First-principles data

* Pd$_{2}$Ge (P6$_{3}$/mmc): r2SCAN-L heat of formation -0.3 eV atom⁻¹
* RhSi2 (Fm-3m): PBEsol heat of formation -0.6 eV atom⁻¹
* Y$_{3}$Sc$_{2}$AlN$_{6}$ (Pmm2): r²SCAN heat of formation -1.8 eV atom⁻¹
* MgCu$_{2}$SnTe$_{4}$ (Amm2): optPBE-vdW (remark: doubtful: it includes the strain energy of another functional's geometry) heat of formation -0.3 eV atom⁻¹
* In3B2As4Sb (Cm): BEEF-vdW (remark: doubtful: it includes the strain energy of another functional's geometry) heat of formation 0.1 eV atom⁻¹
* V$_{2}$MoZrN$_{4}$ (P$\bar{6}$m2): WC (remark: doubtful: it includes the strain energy of another functional's geometry) heat of formation -1.0 eV atom⁻¹
* BaMgAu$_{2}$Zn (F222), F222 configuration: PBEsol heat of formation -0.5 eV atom⁻¹
* MgNiGe2 (Cmcm): SOGGA heat of formation -0.2 eV atom⁻¹
* Ag$_{2}$CuAu$_{2}$ (I4mm): PBEsol heat of formation 0.0 eV atom⁻¹
* rhombohedral CsMoBr₆ (R3̄m, no. 166): HSE06 heat of formation -1.0 eV atom⁻¹
* Ca$_{6}$Pt$_{2}$Au (P$\bar{3}$1m): PET-OMat-S (machine-learned potential) heat of formation -0.6 eV atom⁻¹
* Zr$_{4}$NbGa$_{3}$ (I4/mmm): MACE-MPA-0 (machine-learned potential) heat of formation -0.4 eV atom⁻¹